Computed values

an In₂CrTeO₈(0 1 0) slab (Cmmm) (6.9 Å film) was studied in r2SCAN meta-GGA, where its net magnetic moment μ equals 0.17 μB/atom.
a RhCoZnAl(1 1 0) slab (F4̄3m) (4.1 Å film) was studied in HSE12s, where its net magnetic moment μ equals 0.49 μB/atom.
Fe₅Ag₄Ni (Pmmm) was studied in r2SCAN meta-GGA, where its net magnetic moment μ equals 1.55 μB/atom.
a rock-salt NpN(0 0 1) slab (9.6 Å film) was studied in r2SCAN meta-GGA, where its net magnetic moment μ equals 1.71 μB/atom.
Within DFT (PBEsol), Co₃Ga₂ (P4/mmm) is found to have a net magnetic moment μ of 0.42 μB/atom.
The (100) surface of Rb2RuCl5Br (I4mm) (7.0 Å film) was studied in HSEsol, where its net magnetic moment μ equals 0.22 μB/atom.
a LiFePb₂O₆(0 0 1) slab (C2/c) (8.5 Å film) was studied in r2SCAN meta-GGA (remark: not the ground state), where its net magnetic moment μ equals 0.37 μB/atom.
A (100) film of Th2NSbO (about 10 Å thick, with Ce for the outermost Th) was studied in DFT (PBEsol), where its net magnetic moment μ equals 0.10 μB/atom.
IrCo2NiGa4 (R-3m) was studied in HSE06 hybrid DFT, where its net magnetic moment μ equals 0.33 μB/atom.
The (11-20) surface of CoAuAgSn2 (P3m1) (8.7 Å film) was studied in r2SCAN meta-GGA, where its net magnetic moment μ equals 0.30 μB/atom.
The (100) surface of TiCoAl (I4mm) (4.2 Å film) was studied in r2SCAN meta-GGA, where its net magnetic moment μ equals 0.61 μB/atom.
Within r2SCAN-L, Ni3Sn-type UPt₃ is found to have a net magnetic moment μ of 0.44 μB/atom.
Within r2SCAN meta-GGA, Fe₆ZnGe (P4/mmm) is found to have a net magnetic moment μ of 1.84 μB/atom.
a Co₂P₂O₇(0 1 0) slab (P2₁/c) (9.7 Å film) was studied in HSE06 hybrid DFT (remark: not the ground state), where its net magnetic moment μ equals 0.55 μB/atom.
Within HSE06 hybrid DFT, the (110) surface of Sc2IrCo (Fm-3m) (4.4 Å film) is found to have a net magnetic moment μ of 0.43 μB/atom.
a VMn₂Ga(1 1 0) slab (Fm3̄m) (4.1 Å film) was studied in r2SCAN meta-GGA (remark: doubtful), where its net magnetic moment μ equals 1.24 μB/atom.
A (0001)-oriented slab of Gd₂O₃ (about 12 Å thick, with Se for the outermost O) was studied in DFT (PBEsol), where its net magnetic moment μ equals 2.80 μB/atom.
Within HSE06 hybrid DFT, a CaBe2Ge2-type TbIr₂Si₂(1 0 0) slab (6.1 Å film) is found to have a net magnetic moment μ of 1.24 μB/atom.
BaVRuO₆ (P312) was studied in HSE12 (remark: not the ground state), where its net magnetic moment μ equals 0.33 μB/atom.
an YMnGe(1 0 1) slab (P4/nmm) (10.3 Å film) was studied in HSE06 hybrid DFT, where its net magnetic moment μ equals 1.07 μB/atom.
Within TPSS, IrNi5 (Amm2) is found to have a net magnetic moment μ of 0.63 μB/atom.
Within DFT (PBEsol), YMnC₂ (P6₃/mmc) is found to have a net magnetic moment μ of 0.40 μB/atom.
Fe₆SiGe₂ (P6̄2m) was studied in BEEF-vdW, where its net magnetic moment μ equals 1.34 μB/atom.
PtNiCu2 (P4mm) was studied in r2SCAN-L (remark: doubtful), where its net magnetic moment μ equals 0.11 μB/atom.